Computed values

compound  symmetry  system  theory  remark  result  observed
Rh3 Si1 Y2  P6₃/mmc, hexagonal  neutral vacant Rh site, 36 atoms per supercell, pure elements as reference  PET-OMat-S (machine-learned potential)  -  defect formation energy 2.36 eV  -
Fe6GeGa  P-6m2  -  r2SCAN  -  net moment 1.79 μB per atom  -
MoNi3  P63/mmc  neutral Mo-on-Ni antisite, 24-atom cell, Ni-rich  HSE06  doubtful: it includes the strain energy of another functional's geometry  defect formation energy -0.73 eV  -
Au1 Ba1 Lu1 Te3  Cmcm, orthorhombic  -  PBEsol  -  volume 30.0 Å³ per atom  -
Rh5Ga2Ge  Pbam  neutral Ga-on-Rh antisite (next to 4 Ga, 1 Ge and 8 Rh), 32-atom cell  HSE06  -  density of states within about 0.4 eV of the Fermi level 0.350 states/eV per atom  -
rhombohedral lanthanum gallium oxide  -  -  LDA  -  computed band gap 3.68 eV  LaGaO3 (orthorhombic perovskite, Pnma): band gap = 4.4 eV
tetragonal ADA (H₆AsNO₄)  -  Si dopant on an As site, site fraction 1/4  AM05  doubtful: the cell's symmetry or starting geometry may have kept it from a lower structure  largest spin moment on one atom 0.223 μB  -
Ca1 P1 Zn1  C2/m, monoclinic  (001) surface plane, film 6.3 angstroms in thickness  PBEsol+D3(BJ)  -  electron affinity 2.21 eV  -
Pt5 Rh1  P4/mmm, tetragonal  -  PET-MAD-S 1.6 (machine-learned potential)  -  energy of formation -0.02 eV per atom  -
Rb2CaCl2I2  I4/mmm  (100) surface, 8.0 Å film  PBEsol  -  electron affinity 1.72 eV  -
As1 B5 N4  Imm2, orthorhombic  Ge dopant on a B site (next to 3 N), site fraction 1/25  LDA  -  density of states within about 0.4 eV of the Fermi level 0.043 states/eV per atom  -
CuGePSe  R3m  As substituting for Se, 1 in 13  PBEsol  -  substitution energy 0.88 eV  -
S3 Se1 Zr2  Pmn2₁, orthorhombic  two-dimensional (2D) nanosheet, 1-layer-thick film  HSE06+D3  -  computed smallest direct gap 1.689 eV  -
Pd2AuTe6  P-31m  neutral Pd-on-Te antisite, 27-atom cell  r2SCAN  doubtful: the cells may differ in a second way, such as a distortion that only some of them made, so their differences needn't come from the stated change  density of states within about 0.4 eV of the Fermi level 0.446 states/eV per atom  -
H4 La2 Po1  R3̄m, rhombohedral  neutral vacant H site (10-fold site), 49 atoms per supercell, pure elements as reference  r2SCAN  -  defect formation energy 1.16 eV  -
Br2 Cl3 Cs2 O1 W1  Fmm2, orthorhombic  -  PBEsol  -  volume 29.8 Å³ per atom  -